First-principles data

Q: What does DFT (r2SCAN) give for AlGa₂InO₆ in P1̄, no. 2?
A: The bulk modulus B is 170 GPa.

Q: What does DFT (r2SCAN) give for IrSrO₄ in C2/c, no. 15?
A: The maximum local magnetic moment is 0.92 Bohr magnetons, the magnetic polarization J is 0.00 T and the energetic preference for ferromagnetism over the lowest-lying alternative ordering is -146 meV per magnetic atom.